With r2SCAN meta-GGA, we obtain for SrPt₆P₂ (Pa3̄, #205) a Sr 4d contribution to N(E_F) in states per eV per Sr atom of 0.19, a Pt 5d contribution to N(E_F) in states per eV per Pt atom of 0.30 and a P 3p contribution to N(E_F) in states per eV per P atom of 0.29.
With r2SCAN meta-GGA, we obtain for Mo₁₂PtGe₃ (Pmmm, #47) a first-neighbor distance r(Mo–Mo) of 2.42 angstrom, a first-neighbor distance r(Mo–Ge) of 2.76 angstrom and a first-neighbor distance r(Mo–Pt) of 2.78 angstrom.
Calculations on LaThN₂ (R3̄m, #166) with r2SCAN meta-GGA yield an intensity reflection coefficient at 450 nm of 17 %, an intensity reflection coefficient at 550 nm of 7 %, an intensity reflection coefficient at 633 nm of 14 % and an intensity reflection coefficient at 650 nm of 30 %.
Calculations on Na₂Ni₃Se₄ (Fmmm, #69) with HSE06 hybrid DFT yield a computed min. direct gap of 1.39 eV, a computed E_g (with SOC) of 1.09 eV and a computed min. direct gap (incl. SOC) of 1.38 eV.